Simulation summary

Crystal & Symmetry & Case & Method & Remark & Result \\
\hline
Sn2CdMgO6 & R3, rhombohedral & - & r2SCAN meta-GGA & - & hole mass (harmonic mean over directions) 2.188 m_e \\
Sn4S7Se & P3m1 & +1.5% uniaxial strain along [0001] & PBE+D3(BJ) & - & electron effective mass 0.37 electron masses \\
lithium bismuthate & R-3c, rhombohedral & -2% (0001) biaxial strain & DFT (PBE) & - & strain normal to the (0001) plane 1.823 % \\
ZnCdMg2O4 & P4/mmm, tetragonal & - & r2SCAN meta-GGA & - & lattice constant a 4.403 Å; lattice constant c 4.404 Å; density 5.648 g/cm³; mean distance to the nearest neighbour 2.201 Å \\
Ge3Si3N8 & Pm, monoclinic & [100], [010] shear strain component = +1.5% & DFT (PBEsol) & - & mean distance to the nearest neighbour 1.763 Å; shortest distance from N to its first shell of neighbours 1.731 Å; longest distance from N to its first shell of neighbours 1.869 Å \\
Zn2Th & P6/mmm, hexagonal & - & rVV10 & - & density of states within about 0.2 eV of the Fermi level 1.071 states/eV per atom; mean Fermi velocity 3.335 10⁵ m/s \\
Fe6LiGe3Si & R3m, rhombohedral & uniaxial strain ε = -1.2% along [0001] & DFT (PBE) & - & mean transverse strain 0.206 % \\
Nb5TaC6 & P-6m2, hexagonal & - & r2SCAN meta-GGA & - & formation energy -0.27 eV per atom \\
GeSiO4 & P-6m2, hexagonal & 2 GPa & PBE0 & - & calculated smallest direct gap 7.142 eV \\
NbTa2HfC4 & Cm, monoclinic & - & PET-MAD-S 1.6 (machine-learned potential) & - & formation energy -0.84 eV per atom \\
tantalum disulphide & - & freestanding sheet & r2SCAN meta-GGA & - & lowest optical phonon at the zone centre (negative if imaginary) 213.0 cm⁻¹ \\
Sn2CaSrO6 & P4/mmm, tetragonal & - & rigid-ion Morse (force field) & without LO-TO splitting & highest zone-center phonon 783 cm⁻¹ \\
MnAs2O6 & P-31m & - & PBEsol+U & - & largest spin moment on one atom 4.620 μB \\
SrRuO3 & Pnma & +1.5% shear strain between [010] and [001] & MACE-MPA-0 (machine-learned potential) & - & energy relative to the unstrained cell 0.497 meV/atom; shear stress 0.847 GPa \\
Ti2ZrN3 & C2/m, monoclinic & C2/m configuration & LAK & doubtful: it includes the strain energy of another functional's geometry & formation energy -1.77 eV per atom \\
Au2AgIn & Pmm2 & +1.2% shear strain between [001] and [100] & DFT (PBE) & - & density of states within about 0.2 eV of the Fermi level 0.262 states/eV per atom; mean Fermi velocity 11.52 10⁵ m/s \\
BST 50/50 & P4/mmm, tetragonal & - & RPBE & - & volume 12.9 Å³ per atom \\
K4MgNi3F12 & Im-3m & - & PBE+U & - & volume 13.4 Å³ per atom \\
Sc3AlN4 & I4/mmm & - & HSEsol & - & calculated smallest direct gap 1.363 eV \\
Sr10Ge3Si3 & F222 & - & DFT (PBE) & doubtful: it includes the strain energy of another functional's geometry & formation energy -0.59 eV per atom \\
CoTiCl6 & R3, rhombohedral & - & rVV10 & - & bulk modulus 21 GPa \\
MoVN2 & P4/mmm, tetragonal & with the lattice vectors of HfMoN2 & DFT (PBEsol) & - & density of states within about 0.2 eV of the Fermi level 0.957 states/eV per atom; mean Fermi velocity 3.175 10⁵ m/s; spin polarisation near the Fermi level 20.71 %; largest spin moment on one atom 1.114 μB \\
MoCuKN2 & P-4m2, tetragonal & uniaxial strain ε = -1.5% along [100] & DFT (PBE) & - & lattice constant c 6.273 Å; density 4.516 g/cm³; mean distance to the nearest neighbour 2.198 Å; shortest distance from Cu to its first shell of neighbours 2.037 Å; longest distance from Cu to its first shell of neighbours 2.061 Å; mean transverse strain 0.443 % \\
Hg3AsSe4I & P63mc & at 3 GPa & DFT (PBEsol) & - & change in volume -9.790 % \\
NaAgO & F-43m & - & DFT (PBE) & - & formation energy -0.53 eV per atom \\
indium(II) telluride & - & freestanding sheet, biaxially strained in plane by +0.5% & HSE06 hybrid DFT & - & calculated smallest direct gap 1.957 eV \\
NbTa2PO10 & Pm, monoclinic & - & DFT (PBE) & doubtful & electron effective mass 0.91 electron masses \\
MgSnO2 & - & freestanding sheet, uniaxial Δa/a0 = +1.5%, with a the shortest lattice vector & PBE+D3 & - & energy relative to the unstrained cell 0.753 meV/atom; uniaxial stress, positive in tension 0.403 N/m \\
Pt3Co2Fe5 & P4/mmm, tetragonal & with the lattice vectors of Fe5Co2Ni3 & DFT (PBE) & - & density of states at the Fermi level 1.157 states/eV per atom; spin polarisation near the Fermi level 0.71 %; largest spin moment on one atom 2.647 μB \\
MnNa3CPO7 & P2_1/m, monoclinic & uniaxial strain ε = +2% along [001] & DFT (PBEsol) & - & magnetic moment 0.38 μB per atom \\
bcc elemental tantalum & - & (110) plane strained biaxially by +4.5%, remaining dimensions unchanged & spline MEAM (force field) & - & energy relative to the unstrained cell 95.50 meV/atom; mean in-plane stress, positive in tension 15.96 GPa \\
Mo2NbTi & Imm2, orthorhombic & uniaxial strain ε = -0.8% along [100] & DFT (PBE) & - & volume 16.4 Å³ per atom \\